Simulation summary

Within PET-OMat-S (machine-learned potential), HfRhP in Pnma, #62 is found to have an arithmetic mean of the Voigt and Reuss shear moduli of 99.03 GPa, an isotropic Young's modulus in the Voigt–Reuss–Hill (VRH) scheme of 256.1 GPa, a νH of 0.293, a vL (polycrystal) of 5.440 km/s, an aggregate shear-wave velocity VS of 2.944 km/s and a Debye temperature ΘD from the average sound velocity of 395.5 K.